Calculated properties

- triclinic InPOTeSe₂ in P1, No. 1: SevenNet-l3i5 (machine-learned potential) B0 13 GPa
- triclinic Al₅Cd in P-1, No. 2: MACE-MPA-0 (machine-learned potential) (remark: doubtful) B0 69 GPa
- hexagonal Ga₃Cu₂Sr in P6/mmm, No. 191: PET-OMat-S (machine-learned potential) B0 65 GPa
- tetragonal SnSi₅ in I-4m2, No. 119: GFN1-xTB (tight binding) B0 81 GPa
- rhombohedral Pb₂SbI in R-3m, No. 166: r2SCAN B0 33 GPa
- cubic In₂Au in Fm-3m, No. 225: PBEsol B0 69 GPa
- cubic RhAgCdH₆ in F-43m, No. 216: PET-OMAD-S (machine-learned potential) B0 79 GPa
- cubic ZnMoTi₂ in Fm-3m, No. 225: PBEsol B0 159 GPa
- cubic InAgAuCa in F-43m, No. 216: HSE06 B0 61 GPa
- cubic ZnNaK₂F₆ in Fm-3m, No. 225: SevenNet-0 (machine-learned potential) B0 40 GPa
- monoclinic ordered CdAs₁.₂₅P₀.₇₅ in P2, No. 3: PBEsol B0 48 GPa
- Li3AlGa2O6 in P-31m: MACE-MPA-0 (machine-learned potential) B0 125 GPa
- Mg2YPd3 in P4/mmm: PET-MAD-S 1.6 (machine-learned potential) B0 83 GPa
- MoNbO4 in P-421m: PBEsol B0 265 GPa
- triclinic In₂HgMgF₁₀ in P-1, No. 2: PBEsol B0 34 GPa
- NaCl-type ScSb: PET-OMAD-S (machine-learned potential) B0 68 GPa [lab value: bulk modulus = 58 GPa]
- HgZnS2 in Pmc21: PET-OMat-S (machine-learned potential) B0 58 GPa
- monoclinic SnMnCu₂OSe₃ in Cm, No. 8: PBEsol B0 72 GPa
- rhombohedral YSbO₃ in R3m, No. 160: PBEsol B0 70 GPa
- tetragonal AlGa₂PAs₂ in I-4m2, No. 119: BEEF-vdW B0 66 GPa
- RbLiS in P4/nmm: PBEsol B0 27 GPa
- tetragonal Cu₃AuMg₄ in P4/mmm, No. 123: PET-MAD-S 1.6 (machine-learned potential) B0 76 GPa
- trigonal Li₂CaS₂ in P-3m1, No. 164: rev-vdW-DF2 B0 50 GPa
- orthorhombic CuRhRuNb in Pmmm, No. 47: MACE-MPA-0 (machine-learned potential) B0 257 GPa
- TlClBr2 in P1: rVV10 B0 15 GPa
- tetragonal IrLaCa₂Sr in P4/mmm, No. 123: PET-OMat-S (machine-learned potential) B0 33 GPa
- monoclinic ScLaLi₂Te₄ in P2/m, No. 10: PBEsol B0 36 GPa
- rhombohedral Bi₂CdK₄ in R-3m, No. 166: PET-OMAD-S (machine-learned potential) B0 11 GPa
- tetragonal KHBr₂ in I4/mcm, No. 140: PBEsol B0 14 GPa
- hexagonal GaNi₆Ta in P-6m2, No. 187: PBEsol B0 226 GPa
- monoclinic ScNa₂SbTe₄ in P2/m, No. 10: PBEsol B0 33 GPa
- rhombohedral Sn₃ZrS₆Se₂ in R-3m, No. 166: PET-MAD-S 1.6 (machine-learned potential) B0 42 GPa